Simulation summary

| formula | space group | functional | average distance between Ca and its 15 nearest neighbours [angstrom] |
|---|---|---|---|
| SrCaPtCuAl4 | Pm | r2SCAN meta-GGA | 3.414 |